crystal; symmetry; method; calculated min. direct gap [eV]
AgP2; P2_1/c; HSE06; 1.35
CsHgF3; P4/mmm; HSE06; 5.20
Mg3SnTaN5; C2/m; HSE06; 2.50
AcHCl2; P63/mmc; rev-vdW-DF2; 4.62
BaTe2; I4/mcm; HSE06; 1.94
KIn3S4; I422; r²SCAN; 2.52
CsC8P; P-1; r2SCAN+rVV10; 0.57
Cs3TlMo2O8; P-3m1; HSE06; 5.73